{"formula": "cubic Cd4 S1 Te3", "sg": "P-43m, cubic", "xc": "HSE06", "ΔHf [eV atom⁻¹]": -0.60}